Calculated properties

compound & space group & method & calculated energy gap [eV] \\
\hline
Cu3AlGa2Te6 & P31m & DFT-HSE06 & 0.0 \\